DFT results

- amorphous SiO2 with 4.1 OH per nm², MoCl5 adsorbed on a full inhibitor layer of benzoic acid (bound by PhCOOH + OH* → C7H5O2* + H2O; 3.4 per nm²), 1.45 nm² cell: r2SCAN+rVV10 (remark: one patch of a glass that a learned potential made; the slab has a lower form) shortest distance from the molecule's Mo to an inhibitor's C 3.22 Å, height of the precursor's Mo above the undisturbed layer's top heavy atom 0.3 Å, net Bader charge of the adsorbed molecule -0.15 e